amorphous SiO2 structure of typical density obtained via bond-switching moves, one NH3 molecule, energetically preferred site in one glass model, centered 2.31 Å from the nearest atom of the unperturbed network, closest approach N–Si at 2.05 Å, guest at rest by r2SCAN+rVV10 (remark: the glass is a bond-switching model) -> net Bader charge on the molecule 0.06 e, bond length (maximum over the molecule's bonds) 1.024 Å, displacement of the most displaced atom of the amorphous host 0.35 Å, strain energy of the glass network 1.17 eV
porous organosilicate glass (SiCOH) with a CH3:Si ratio of 2:3 (Si27C18O45H54 model), one N2 molecule, saddle point at a single cell's diffusion bottleneck, whose center is 2.87 Å from the closest atom of the guest-free glass, closest contact d(N–H) = 2.90 Å by r2SCAN+rVV10 (remark: the glass is a bond-switching model; a lower path may be missing; the top is approximate, as no saddle converged) -> net Bader charge on the molecule 0.00 e, bond distance within the molecule 1.112 Å, displacement of the most displaced atom of the amorphous host 0.10 Å, strain energy of the glass network 0.00 eV
low-k organosilicate glass (SiCOH) with a 1:3 CH3:Si ratio (Si30C10O55H30 supercell), one N2 molecule, energetically preferred site in one glass model, centered 3.42 Å from the nearest atom of the unperturbed network, closest approach N–H at 3.15 Å, guest at rest by r2SCAN+rVV10 (remark: the glass is a bond-switching model) -> net Bader charge on the molecule 0.00 e, bond distance within the molecule 1.112 Å, displacement of the most displaced atom of the amorphous host 0.08 Å, strain energy of the glass network 0.00 eV
Si32P4O74 model of phosphosilicate glass with one phosphorus atom per eight silicon atoms, one NH3 molecule, energetically preferred site in one glass model, centered 2.22 Å from the nearest atom of the unperturbed network, closest approach H–O at 1.91 Å, guest at rest by r2SCAN+rVV10 (remark: the glass is a bond-switching model) -> net Bader charge on the molecule 0.02 e, bond length (maximum over the molecule's bonds) 1.031 Å, displacement of the most displaced atom of the amorphous host 0.36 Å, strain energy of the glass network 1.43 eV